Compound, Space group, System, Functional, Remark, Substitutional energy [eV]
H5MgRb3, I4/mcm, "Sb-for-Mg substitution (Sb_Mg), 1 in every 4 substituted", SevenNet-l3i5+D3(BJ) (machine-learned potential), -, 1.06
Mg4HfSnO8, F-43m, "Bi substituting for Sn, 1 in 4", r2SCAN meta-GGA, -, 2.63
AlBi2FeO6, R-3, "Co-for-Fe substitution (Co_Fe), 1 in every 4 substituted", r2SCAN meta-GGA, not the ground state, 1.40
PbSnS2, P-1, "Au substituting for Sn, 1 in 8", DFT (PBEsol), doubtful, 1.32
tantalum diboride (TaB2), P-3m1, "Lu-for-Ta substitution (Lu_Ta), 1 in every 18 substituted", r²SCAN+SOC, doubtful, -1.27
HfN4NbZr2, P2/m, "O-for-N substitution (O_N) (next to 2 Hf, 1 Nb and 3 Zr), 1 in every 16 substituted", HSE06 hybrid DFT, -, -1.27
3R-silver indium oxide, -, "Se-for-In substitution (Se_In), 1 in every 7 substituted", DFT-LDA, doubtful: it includes the strain energy of another functional's geometry, 4.22
BiRhS, P2_13, "Te-for-Bi substitution (Te_Bi), 1 in every 8 substituted", DFT (PBEsol), -, 0.08
As3La2Pd4Te, C222, "Si-for-As substitution (Si_As) (5-fold site), 1 in every 9 substituted", HSE06 hybrid DFT, -, 0.02
ordered Zr0.5Ti0.5Se2, P2/m, "Ta-for-Zr substitution (Ta_Zr), 1 in every 4 substituted", vdW-DF, doubtful: it includes the strain energy of another functional's geometry, 2.07
MoSe6Te2W3, Cm, "I-for-Te substitution (I_Te), 1 in every 4 substituted", TPSS, doubtful: it includes the strain energy of another functional's geometry, 1.20
Ag3NaTe4Ti, P-43m, "Hg-for-Ag substitution (Hg_Ag), 1 in every 12 substituted", r²SCAN+rVV10, -, 0.70
Ag3As2Ca3Sb, P31m, "Zn-for-Ag substitution (Zn_Ag), 1 in every 18 substituted", r²SCAN+SOC, doubtful: it includes the strain energy of another functional's geometry, 0.81
Pt3V, Pm-3m, "Ti-for-vanadium substitution (Ti_V), 1 in every 8 substituted", PET-OMat-S (machine-learned potential), -, -1.56
InMnTi2, P4/mmm, "Tl-for-In substitution (Tl_In), 1 in every 8 substituted", HSE06 hybrid DFT, doubtful: it includes the strain energy of another functional's geometry, 0.68
Ni2PdSc4Zn, R-3m, "Mn-for-Sc substitution (Mn_Sc) (next to 4 Ni, 1 Pd and 3 Zn), 1 in every 16 substituted", r2SCAN meta-GGA, -, 0.77
L12 FePd3, -, "As-for-Fe substitution (As_Fe), 1 in every 8 substituted", r2SCAN meta-GGA, doubtful, -0.11
chalcopyrite CuGaS2, I-42d, "Sb substituting for S, 1 in 16", AM05, doubtful: it includes the strain energy of another functional's geometry, 2.29
Ca2O8Ru3, P1, "F-for-O substitution (F_O) (site 7 of 8), 1 in every 16 substituted", DFT (PBEsol), doubtful, -0.56
copper selenophosphate (Cu3PSe4), I-42m, "As-for-P substitution (As_P), 1 in every 4 substituted", DFT (PBEsol), -, 0.13
RuSiTi, Pnma, "Al-for-Si substitution (Al_Si), 1 in every 8 substituted", r²SCAN+rVV10, doubtful: it includes the strain energy of another functional's geometry, 1.26
AgSi2SrZn, I-4m2, "Li-for-Zn substitution (Li_Zn), 1 in every 5 substituted", HSE06 hybrid DFT, doubtful: it includes the strain energy of another functional's geometry, -0.19
C3Cu2S3, P-1, "Cd-for-Cu substitution (Cd_Cu) (site 3 of 3), 1 in every 8 substituted", SCAN+rVV10, doubtful: it includes the strain energy of another functional's geometry, -0.21
Hf2N6TiZr3, C2/m, "vanadium-for-Hf substitution, 1 in every 6 substituted", r2SCAN meta-GGA, -, 1.35
InGa4Al3N8, Pm, "O substituting for N (site 3 of 8), 1 in 16", DFT (PBEsol), -, -0.91
Au3Cu2Zr3, P-62m, "Hf-for-Zr substitution (Hf_Zr), 1 in every 9 substituted", r2SCAN meta-GGA, -, 0.09
C6Hf3NbTa2, P3m1, "Zr-for-Hf substitution (Zr_Hf) (site 2 of 3), 1 in every 9 substituted", HSE06 hybrid DFT, -, 0.10
AuC2SV4, P-6m2, "Ni-for-vanadium substitution (Ni_V) (site 2 of 2), 1 in every 16 substituted", r2SCAN meta-GGA, -, 1.72
α-V2O5, Pmmn, "Na substituting for V, 1 in 8", DFT (PBEsol), -, 6.72
Au3In4, I-43d, "Hg substituting for Au, 1 in 12", DFT (PBEsol), -, 0.41
Al2In4N3P3, Cm, "Se-for-P substitution (Se_P) (next to 2 Al and 2 In), 1 in every 9 substituted", DFT-LDA, doubtful: it includes the strain energy of another functional's geometry, -0.68
S2SeZn3, P2_1, "Al-for-Zn substitution (Al_Zn) (site 2 of 3), 1 in every 12 substituted", HSE06 hybrid DFT, -, 1.59